Calculated properties

formula, system, method, bond length from Fe to the ligand's carbonyl O [Å], Fe–O(hydroxide) bond distance [Å], shortest Fe–O(water) distance [Å], longest Fe–OH2 bond length [Å]
[Fe(C₄H₅NO₂)(OH)(H₂O)₄]2+ in water, "octahedral, sextet, ligand bound by 1 carbonyl O, protonated at amide N; ligand, in any protonation state: succinimidate", B3LYP-D4/C-PCM with no outer waters, 2.053, 1.839, 2.086, 2.141